zinc-blende AlAs [F-43m], Ga on Al's site, neutral
functional: hybrid DFT (HSE06)
onsite force constant Φii of the gallium atom along any direction: 9.5 eV/Å²

alpha-Al₂O₃, Ga_Al, neutral
functional: DFT (r2SCAN)
Ga self-force constant along the softest principal axis: 18.7 eV/Å²
intermediate principal on-site spring constant k_mid of gallium: 24.0 eV/Å²
on-site IFC of Ga (stiffest axis): 24.0 eV/Å²

AlN, Ga_Al, neutral
functional: DFT (r2SCAN)
Ga self-force constant along the softest principal axis: 18.9 eV/Å²
intermediate principal on-site spring constant k_mid of gallium: 20.6 eV/Å²
on-site IFC of Ga (stiffest axis): 20.6 eV/Å²